First-principles data

| formula | symmetry | theory | lattice parameter along the a axis [Å] | unit-cell parameter b [Å] | lattice parameter c [Å] | ρ_calc [g/cm3] | ⟨dNN⟩ [Å] |
|---|---|---|---|---|---|---|---|
| CHf₂N₂Ti | Imm2 | PBEsol | 3.146 | 4.465 | 9.430 | 11.15 | 2.198 |